Calculated properties

HfBe2 in P6/mmm, r2SCAN-optimized geometry
functional: r²SCAN+SOC + Boltzmann transport with a constant relaxation time
remark: the same calculation in r2SCAN missed its lab check on Hall coefficients for a constant mean free path; the lattice has imaginary phonons at 295 K in one or more functionals
ordinary Hall coefficient R0 at 295 K in a weak field parallel to a (negative for electron-like carriers): 0.849 ×10⁻¹⁰ m³/C
low-field ordinary Hall coefficient RH at 295 K for B ∥ c: 3.53 ×10⁻¹⁰ m³/C
ordinary Hall coefficient R0 in the weak-field limit at 295 K, averaged over directions (negative for electron-like carriers): 1.74 ×10⁻¹⁰ m³/C

amorphous Al2O3 with 7.2 OH per nm², reaction O-H* + MoO2Cl2 → O-MoO2Cl* + HCl at a full inhibitor layer of acetylacetone (enol) (bound by Hacac + OH* → C5H7O2* + H2O; 3.6 per nm²), less one molecule per cell,, 1.11 nm² cell, gas at 10 Pa
functional: transition-state theory on rev-vdW-DF2//r²SCAN+rVV10
remark: not checked against measurements; from a constrained structure, not a true saddle; one patch of a glass that a learned potential made; the slab has a lower form; the top may be a constrained point on the way into the layer; with estimated vibrations
Arrhenius activation energy at 400 °C, relative to the adsorbed state: 0.36 eV
log10 of the forward rate constant from the adsorbed state (s⁻¹) at 400 °C: 9.7
log10 of the reverse rate constant in s⁻¹ at 400 °C: 6.9
log10 of the reaction probability at 400 °C: -5.6